Simulation summary

SnPt<sub>2</sub>S<sub>2</sub>Te<sub>3</sub>Se, nanosheet, uniaxial ε = +1.2% along the shortest lattice translation by PBE0@PBE -> computed smallest direct gap 2.483 eV
WMoS<sub>2</sub>Se<sub>2</sub> (space group P3m1, #156), under biaxial strain of -0.5% in the (0001) plane by GFN1-xTB (tight binding) (remark: doubtful) -> mean electron effective mass 1.01 electron masses
SnSi<sub>2</sub>O<sub>6</sub> (space group C2, #5), [100] axis strained uniaxially by -0.5% by rigid-ion Morse (force field) -> volume 14.8 Å³ per atom
ZrSi5C5Sn (space group Cm) by PET-OMat-S (machine-learned potential) (remark: without LO-TO splitting) -> highest zone-center phonon frequency 828 cm⁻¹
GeBiSbS<sub>4</sub>, nanosheet by LDA (remark: doubtful) -> ionization potential 5.72 eV
InGaPAs (space group Pmm2), +1.5% biaxial strain in the (001) plane by GGA-PBE (remark: doubtful: the gap is so narrow that the bands may be crossed or inverted) -> computed band gap 0.03 eV
alpha-quartz GeO2 (space group P3221) by r2SCANh -> computed smallest direct gap 5.073 eV [experiment: band gap 6.6 eV (hexagonal, quartz type)]
CoTiNiAl (space group Pmmm, #47) by GGA-PBEsol -> density of states within about 0.2 eV of the Fermi level 0.778 states/eV per atom, mean Fermi velocity 3.376 10⁵ m/s, Drude plasma energy (mean over directions) 4.673 eV, resistivity times mean free path, ρλ (mean over directions) 8.705 10⁻¹⁶ Ω m²
nitratine (NaNO3) (space group R-3c), +2.4% biaxial strain in the (0001) plane, other dimensions held by GGA-PBEsol -> lowest optical phonon at the zone centre (negative if imaginary) 72.67 cm⁻¹, mean electronic relative permittivity 2.235, long-wavelength refractive index (mean over directions) 1.495, birefringence (extraordinary less ordinary index) -0.226 [experiment: unstrained NaNO3 (R-3c): size of the birefringence 0.25 (single crystal, green light, optically negative); unstrained NaNO3 (nitratine, R-3c): refractive index 1.5 (at 589 nm, mean refractive index)]
cinnabar-type HgTe, biaxially strained by +1% in the (0001) plane, cell otherwise fixed by GGA-PBE -> mean distance to the nearest neighbour 2.730 Å, shortest distance from Hg to its first shell of neighbours 2.730 Å, longest distance from Hg to its first shell of neighbours 2.730 Å
Hg<sub>2</sub>BiCl (space group R3m, #160) by PW91 -> density of states within about 0.2 eV of the Fermi level 0.208 states/eV per atom
Ti<sub>4</sub>WC<sub>5</sub> (space group R-3m, #166), [0001] axis strained uniaxially by +2% by GGA-PBEsol -> volume 10.1 Å³ per atom
antiperovskite Sc<sub>3</sub>InC (space group Pm-3m, #221) by GGA-PBEsol -> bulk modulus 106 GPa
Ru<sub>4</sub>GeSi<sub>3</sub> (space group R3, #146), [0001] axis strained uniaxially by +2.4% by r²SCAN -> mean transverse strain -0.530 %
PtPdSi (space group F-43m, #216) by rev-vdW-DF2 -> density of states within about 0.2 eV of the Fermi level 0.469 states/eV per atom, mean Fermi velocity 6.240 10⁵ m/s
RuNi<sub>3</sub>Ge<sub>2</sub>Si<sub>2</sub> (space group Pm, #6) by revTPSS -> volume 12.8 Å³ per atom